Computed values

Formula, Space group, Case, Theory, Remark, Highest zone-center phonon frequency [cm-1]
Pb5S3Se2, C2/m, -, PBEsol, without LO-TO splitting, 203
HfAuCu4, F-43m, "+2% biaxial strain in the (001) plane, other dimensions held", HSE06, without LO-TO splitting, 301
SrHfPdAs2, I-4m2, -, PBEsol, without LO-TO splitting, 219
SiC2N4, Pn-3m, at 3 GPa, PBEsol, without LO-TO splitting, 2479
Ca3As2P, P-62m, [0001] axis strained uniaxially by +1.5%, r2SCAN, without LO-TO splitting, 405
ZnAl4P4S, R3m, fixed ZnGa4P4S cell, r2SCAN, without LO-TO splitting, 488
Sn3TeSe5, R3, -1.5% biaxial strain in the (0001) plane, rVV10, without LO-TO splitting, 218
Nb2AlSiGe, Imm2, -, HSE06, without LO-TO splitting, 432